{"compound": "triclinic Gd9BiO15", "space_group": "P-1", "method": "r2SCAN meta-GGA", "formation energy [eV/atom]": -3.4}
{"compound": "KLiS", "space_group": "P4/nmm", "method": "HSEsol", "formation energy [eV/atom]": -1.4}
{"compound": "orthorhombic Na2SrGeS4", "space_group": "Fmm2", "method": "HSEsol", "formation energy [eV/atom]": -1.3}
{"compound": "K3C6O2N8H", "space_group": "C2/c", "method": "r2SCAN meta-GGA", "formation energy [eV/atom]": -0.5}
{"compound": "triclinic Ga13As5O32", "space_group": "P-1", "method": "r2SCAN+rVV10", "formation energy [eV/atom]": -1.9}
{"compound": "Ti2ON2", "space_group": "P1", "method": "r2SCAN meta-GGA", "formation energy [eV/atom]": -2.1}
{"compound": "monoclinic Ba2PbTiO6", "space_group": "Cm", "method": "r2SCAN meta-GGA", "formation energy [eV/atom]": -2.6}
{"compound": "tetragonal Ni2Pt3", "space_group": "P4/m", "method": "r2SCAN meta-GGA", "formation energy [eV/atom]": -0.1}
{"compound": "monoclinic LiNbO2F2", "space_group": "P2_1/c", "method": "r2SCAN+rVV10", "formation energy [eV/atom]": -3.1}
{"compound": "cubic Ba8Ca3HgSe4O24", "space_group": "Pm-3m", "method": "r2SCAN meta-GGA", "formation energy [eV/atom]": -2.2}
{"compound": "InGa2Se3", "space_group": "P-31m", "method": "vdW-DF3-opt2", "formation energy [eV/atom]": -0.5}
{"compound": "tetragonal Mg2Cr8Pd9Pt4Cu", "space_group": "P4/mmm", "method": "r2SCANh", "formation energy [eV/atom]": -0.4}
{"compound": "orthorhombic Al2Si6C7O", "space_group": "Pmc2_1", "method": "r2SCAN meta-GGA", "formation energy [eV/atom]": -0.6}
{"compound": "orthorhombic K4MgWN4", "space_group": "I222", "method": "r2SCAN meta-GGA", "formation energy [eV/atom]": -0.5}
{"compound": "K4MgCl6", "space_group": "R-3c", "method": "r2SCAN+rVV10", "formation energy [eV/atom]": -2.3}
{"compound": "tetragonal ScCoGe", "space_group": "I4/mmm", "method": "r2SCAN meta-GGA", "formation energy [eV/atom]": -0.6}